{"formula": "Co65Al35 as a non-crystalline solid", "case": "melt-quenched, begun with parallel moments, atoms at rest", "xc": "PBEsol + Kubo-Greenwood", "remark": "this method missed its lab check on glasses; one sample is partly crystalline; a learned potential made the glass", "residual resistivity of one spin channel alone (spin parallel to the starting moments) [μΩ cm]": 170, "residual resistivity of one spin channel alone (spin antiparallel to the starting moments) [μΩ cm]": 310}